First-principles data

* bcc indium metal, -2% uniaxial strain along [111]: GGA-PBE lattice constant a 3.790 Å, density 7.006 g/cm³, mean distance to the nearest neighbour 3.220 Å, shortest distance from In to its first shell of neighbours 3.220 Å, longest distance from In to its first shell of neighbours 3.303 Å, mean transverse strain 0.833 %; vs experimental value: unstrained In (distorted ccp, I4/mmm): density = 7.31 g/cm³